First-principles data

A neutral Sr vacancy defect (Vac_Sr) in Sr2RuGaN (P4/mmm) (30-site supercell, all Δμ = 0 relative to the elemental phases) was studied in DFT (r2SCAN), where its formation energy equals 0.87 eV.

Within DFT-PBEsol, a neutral interstitial B atom (B_i) in Y2Rh3Si (R-3m) (24-site supercell, all Δμ = 0 relative to the elemental phases) is found to have a formation energy of 1.37 eV.

Within DFT (r2SCAN), a neutral Cu vacancy defect (Vac_Cu) (site 3 of 4) in RhPd2Cu9 (P4/mmm) (48-site supercell, all Δμ = 0 relative to the elemental phases) is found to have a formation energy of 1.19 eV.

Within rev-vdW-DF2, a neutral Al vacancy (site 3 of 3) in TiRh6Al5 (Cmmm) (36-atom cell, from the pure elements) (remark: doubtful: it includes the strain energy of another functional's geometry) is found to have a formation energy of 1.93 eV.

A neutral Zr vacancy in Zr (Fm-3m) (27-atom cell, from the pure elements) was studied in r²SCAN+SOC (remark: doubtful: it includes the strain energy of another functional's geometry), where its formation energy equals 2.24 eV. Experimentally, Zr (β (bcc), Im-3m) has a vacancy formation energy of 1.75 eV.

A neutral Pt vacancy defect (Vac_Pt) (site 3 of 4) in Ti2Pt9Ge (P4/mmm) (24-site supercell, all Δμ = 0 relative to the elemental phases) was studied in rev-vdW-DF2 (remark: doubtful: it includes the strain energy of another functional's geometry), where its formation energy equals 1.88 eV.

Within r²SCAN+rVV10, neutral antisite Pt on the Cu sublattice (Pt_Cu) (next to 7 Cu and 5 Pt) in Pt3NiCu4 (Amm2) (32-site supercell, all Δμ = 0 relative to the elemental phases) (remark: doubtful: it includes the strain energy of another functional's geometry) is found to have a formation energy of 0.16 eV.

Within BLYP, a neutral interstitial H atom (H_i) in Ca4Sb2S (I-42d) (28-site supercell, all Δμ = 0 relative to the elemental phases) (remark: doubtful: it includes the strain energy of another functional's geometry) is found to have a formation energy of 0.46 eV.